With GGA-PBEsol, we obtain for Rh1 W2 [Fd-3m, cubic] (keeping the Cr<sub>2</sub>Rh lattice) a mean nearest-neighbor separation of 2.466 Å and a mean W-site bond distance (CN = 6) of 2.332 Å.